Computed values

* ZnHgMgTe₃ (P3m1): PBE lowest zone-center optical phonon frequency (negative if imaginary) 22.48 1/cm
* Sn₂SSe, freestanding sheet, -1.2% uniaxial strain along the shortest lattice vector: PBE lowest zone-center optical phonon frequency (negative if imaginary) -73.80 1/cm
* V₃HfO₈ (P-4m2): MACE-MPA-0 (machine-learned potential) lowest zone-center optical phonon frequency (negative if imaginary) -128.3 1/cm
* PTaO4 (Cmmm): SevenNet-0 (machine-learned potential) lowest zone-center optical phonon frequency (negative if imaginary) 15.39 1/cm
* Mg₃CdS₂Te₂ (Cmm2): SevenNet-0 (machine-learned potential) lowest zone-center optical phonon frequency (negative if imaginary) 51.92 1/cm
* Ru₂B₃ (P6₃/mmc): PET-MAD-S 1.6 (machine-learned potential) lowest zone-center optical phonon frequency (negative if imaginary) 106.8 1/cm
* AlScBi₂O₆ (P4/mmm): MACE-MPA-0 (machine-learned potential) lowest zone-center optical phonon frequency (negative if imaginary) -212.0 1/cm
* AlGa₂Sb₃ (Imm2), pressurized to 6 GPa: PET-MAD-S 1.6+D3(BJ) (machine-learned potential) lowest zone-center optical phonon frequency (negative if imaginary) 48.47 1/cm
* CdSnPBi (R3m): PET-OMat-S (machine-learned potential) lowest zone-center optical phonon frequency (negative if imaginary) 38.79 1/cm
* CuPt-ordered GaInAs₂ (R3m), -0.5% equibiaxial strain in (0001): PBE lowest zone-center optical phonon frequency (negative if imaginary) 48.44 1/cm
* 2H-SiC (P63mc), +1.5% biaxial strain in the (0001) plane: LDA lowest zone-center optical phonon frequency (negative if imaginary) 261.6 1/cm
* HfGeO₄ (Cmmm), -0.8% equibiaxial strain in (010): PBEsol lowest zone-center optical phonon frequency (negative if imaginary) 118.3 1/cm, orientationally averaged electronic relative permittivity εr,∞ 4.634, long-wavelength index of refraction (isotropic average) 2.153
* Al₂YScO₆ (P4/mmm): MACE-MPA-0 (machine-learned potential) lowest zone-center optical phonon frequency (negative if imaginary) -252.1 1/cm
* MoSi2-type Hf2Cu (I4/mmm), on the lattice of Hf2Pd: PBE lowest zone-center optical phonon frequency (negative if imaginary) 110.2 1/cm
* CuKH₃ (I4/mcm), under biaxial strain of +3% in the (001) plane, other dimensions fixed: PBE lowest zone-center optical phonon frequency (negative if imaginary) -387.7 1/cm
* GaInO₃ (P6₃/mmc): PBE lowest zone-center optical phonon frequency (negative if imaginary) 80.55 1/cm, orientationally averaged electronic relative permittivity εr,∞ 4.653, long-wavelength index of refraction (isotropic average) 2.157
* WTi (Cmmm), +3.6% shear deformation between [010] and [100]: EAM (force field) lowest zone-center optical phonon frequency (negative if imaginary) 99.16 1/cm
* ZnPbTe₂ (P3m1): LDA lowest zone-center optical phonon frequency (negative if imaginary) 18.18 1/cm
* Ga₂Ca (P6₃/mmc), under biaxial strain of +2% in the (0001) plane, other dimensions fixed: PBEsol lowest zone-center optical phonon frequency (negative if imaginary) 104.6 1/cm
* LuBiO₃ (P3m1): MACE-MPA-0 (machine-learned potential) lowest zone-center optical phonon frequency (negative if imaginary) 74.52 1/cm
* HfSiO₄ (P-6m2), -1% equibiaxial strain in (10-10): r2SCAN lowest zone-center optical phonon frequency (negative if imaginary) -59.23 1/cm, orientationally averaged electronic relative permittivity εr,∞ 2.162, long-wavelength index of refraction (isotropic average) 1.470 [expt.: unstrained HfSiO4 (phase not stated): electronic permittivity 3.8]
* ZnCd₂Te₃ (Cm): PET-MAD-S 1.6 (machine-learned potential) lowest zone-center optical phonon frequency (negative if imaginary) 27.57 1/cm
* D019 AlTi₃: r2SCAN lowest zone-center optical phonon frequency (negative if imaginary) 156.6 1/cm
* TiZrCa₂O₆ (P4/mmm): PBEsol lowest zone-center optical phonon frequency (negative if imaginary) -239.8 1/cm
* Al₂AsSb (P-4m2): vdW-DF-cx lowest zone-center optical phonon frequency (negative if imaginary) 75.40 1/cm
* GeSb₂Se₄ (I-4m2): SevenNet-0 (machine-learned potential) lowest zone-center optical phonon frequency (negative if imaginary) -112.0 1/cm
* D019 GaTi₃ (P6₃/mmc), -1.5% equibiaxial strain in (0001): r2SCAN lowest zone-center optical phonon frequency (negative if imaginary) 147.1 1/cm
* CuAl (P-6m2), under biaxial strain of +2.4% in the (0001) plane, other dimensions fixed: PBEsol+D3(BJ)-ATM lowest zone-center optical phonon frequency (negative if imaginary) 180.0 1/cm
* ZnPbSe₂, freestanding sheet, isotropic in-plane strain of +4.5%: PBE lowest zone-center optical phonon frequency (negative if imaginary) 24.99 1/cm
* CoMn (P-6m2), ε = +3% along [0001], all other strain components zero: PBEsol lowest zone-center optical phonon frequency (negative if imaginary) 206.0 1/cm
* AlTaN (P4/nmm): PBEsol lowest zone-center optical phonon frequency (negative if imaginary) 91.92 1/cm
* Cd₂STe (P3m1), +0.75% equibiaxial strain in (0001): Stillinger-Weber (force field) lowest zone-center optical phonon frequency (negative if imaginary) 71.96 1/cm